freestanding (001)-oriented monoclinic HfO₂ (P21/c) thin film with a thickness of 6 cation layers, 2×1 cell, bare, doped with 2 Dy for Hf and 1 O vacancy per 53 Å² cell, dopants in the middle layers | r2SCAN+rVV10 (remark: not checked against measurements) | effective coordination number averaged over Dy sites: 6.15 | ⟨d_bond⟩ of Dy: 2.250 Å | ⟨q_Bader⟩ of Dy: 2.10 e | shortest Dy–Dy distance: 5.95 Å | minimum distance r_min from Dy to the O vacancy site: 2.07 Å | average bond vector change in regions remote from the dopants: 0.08 Å